DFT results

crystal  symmetry  case  method  reaction energy for hydrolysis to H2S [eV per H₂O]
ZnCu2SiS4  Pmn21, orthorhombic  anion: S  r2SCAN+rVV10  -1.19
InAsS4  I-4, tetragonal  anion: S  r2SCAN+rVV10  0.03
FeSm2BaS5  I4/mcm, tetragonal  anion: S  DFT-r2SCAN  -0.61
Sm2Se2S  Pnma, orthorhombic  anion: S  r2SCAN+rVV10  -0.48